dhcp aluminum, (101̄0) surface plane, 9.9-Å-thick slab by DFT (r2SCAN) → work function φ 4.13 eV [experiment: Al (phase not stated): work function = 4.41 eV (one particular crystal face)]
CrCl₃ (chromium(III) chloride), nanosheet by DFT (PBEsol) → conduction band minimum below the vacuum level 4.72 eV